{"formula": "carborundum (0 1 0)", "sg": "Cm, no. 8", "case": "film 5.6 angstroms in thickness", "xc": "MACE-MPA-0 (machine-learned potential)", "surface energy [J m-2]": 0.80, "experiment": "SiC (hexagonal, P63mc): mean surface energy 3 J/m²"}